transition-state theory on r2SCAN+rVV10 gives dichlorobis(cyclopentadienyl)hafnium adsorbed on a full inhibitor layer of butanethiol (bound by BuSH → C4H9* + S* + ½ H2; 2.7 per nm²), less one molecule per cell, on clean (110) surface of tungsten (1.48 nm² cell, gas at 10 Pa) (remark: not checked against measurements; the inhibitors move aside, over an unknown barrier; with estimated vibrations) a log10(equilibrium coverage) of the molecularly adsorbed species at 250 °C, as a fraction of sites and with reactions neglected of -5.4. r2SCAN+rVV10 gives Ni substituting for Al at the coincidence interface of NiAl(110) with two sheets of graphene (one antisite atom per 1.04 nm², matched at 9:20 surface cells, rotated by 30°, graphene strained by 0.8% and -1.2%) (remark: not checked against measurements; an idealized interface, with no sites tried inside the graphene) an antisite segregation energy to the free NiAl fracture surface relative to a substitutional site in bulk NiAl (negative if bound) of 0.05 eV.